compound & system & functional & remark & result \\
\hline
a-InZnO (In:Zn = 1:1) & In atom (bonded to 4 O; 3.49 Å from the defect) at interstitial H (charge -1; as H on metal; nearest metals Zn at 1.7 Å, Zn at 1.7 Å, Zn at 2.1 Å, In at 3.4 Å and Zn at 3.5 Å) & r²SCAN & such values missed their lab check, which had only other elements; a learned potential made the glass; usually not the lowest form at this charge; includes a lasting rearrangement of the glass & ¹¹⁵In nuclear quadrupole coupling constant (C_Q) 401 MHz; asymmetry parameter η of the electric field gradient tensor 0.07 \\
rearranged form of amorphous Si3N4 with F and NH & one impact of a neutral 35 eV Ar atom, incident along the normal, aimed at a point 0.1 Å from the highest Si atom, on a line that passes 0.69 Å from F 0.6 Å above the top and 0.10 Å from Si 0.8 Å below the top, slab at 0 K & r2SCAN molecular dynamics & the total energy wasn't well conserved; one trajectory, not a mean; a learned potential made the glass & maximum E$_{recoil}$ over all Si atoms of the slab 1.96 eV; maximum E$_{recoil}$ over all N atoms of the slab 2.95 eV; maximum E$_{recoil}$ over all F atoms of the slab 17.26 eV; maximum E$_{recoil}$ over all H atoms of the slab 0.44 eV \\
theta-alumina & diffusion of the C$_\text{O}$-V$_\text{O}$ complex, path: the lowest for long-range travel along one line, charge 0 & HSE06 & depends on the cell's size; not checked against measurements & lowest eigenvalue of the saddle-point elastic dipole tensor relative to the orientation-averaged ground state (positive for lattice expansion) -40.3 eV; middle eigenvalue of ΔP = P$_{saddle}$ − ⟨P$_{ground}$ state⟩, with ⟨ ⟩ the average over orientations (positive for lattice expansion) 1.5 eV; max. principal value of the migration dipole tensor, transition state minus orientational average of the ground state (> 0 for expansion) 57.2 eV \\
single Mg adatom on uncoated TiN(100) & - & rev-vdW-DF2 & the same calculation in r2SCAN+rVV10 missed its lab check on metal adatoms; the program warned about an electronic state & energy of adsorption from the free atom (negative for stable adsorption) -0.614 eV \\
initially bare Cu(100), after adsorbing 15.8 F per nm² & 1.01 nm² cell & r2SCAN+rVV10 & a rebuilt layer, which a real surface needn't reach; this method missed its lab check on level shifts & Φ 6.48 eV; ΔΦ relative to the unmodified surface 1.88 eV \\
amorphous In-Zn oxide (In:Zn = 5:1) & O atom (bonded to 3 In and 1 Zn; 3.92 Å from the defect) at two interstitial H from a split H2 (charge 0; as one H on metal and a hydroxyl; the metals nearest to either H are In at 1.8 Å, Zn at 2.3 Å, Zn at 2.4 Å, In at 2.8 Å and In at 2.8 Å) & r²SCAN & such values missed their lab check; a learned potential made the glass & ¹⁷O C_Q -2.08 MHz; asymmetry parameter η of the electric field gradient tensor 0.63 \\
monoclinic HfO$_2$(001) film with Ti$_3$AlC(001) top and bottom electrodes & Al atom (bonded to 1 O at 1.86 Å and 6 Ti at 2.73 to 3.18 Å; 2.8 Å from the defect's centre; in the electrode's outer plane) at Si on Ti's site (in the electrode's outer plane) in a stack & r2SCAN ΔSCF & atoms' shifts narrowly missed their lab check; one small model of the interface; atoms move off their sites; the stack's own moments are left out; the frozen core made Al's shifts 12% off in test molecules & ΔBE of Al 2p (reference: mean line inside the electrode, defect absent) 0.97 eV \\
the reaction CH2C(N)NC* → CH2CN* + CN* on Al/Ru-terminated RuAl(110) & - & harmonic transition-state theory on rev-vdW-DF2 & this method missed its lab check on barriers & log10 of the rate constant of the forward reaction in s⁻¹ at 200 °C 4.8; log10 of the rate constant of the forward reaction in s⁻¹ at 300 °C 6.5; log10 of the rate constant of the forward reaction in s⁻¹ at 400 °C 7.7; base-10 logarithm of the per-site reverse rate constant in s⁻¹ at 300 °C and unit coverages 4.9 \\